Calculations on Te on Si's site in diamond cubic Si (Fd-3m) (neutral) with DFT (r2SCAN) (remark: rough, as its electronic state depends on the k-points) yield a distance from Te to Si (the nearest Si) of 2.64 Å and a distance from Te to Si (the 2nd to 4th nearest Si) of 2.68 Å.